Simulation summary

compound  symmetry  expt.  method  heat of formation [eV per atom]
Th₇Rh₃  P6₃mc, No. 186  formation enthalpy -757.3 kJ/mol (hexagonal, 298 K)  r2SCAN+D4  -0.59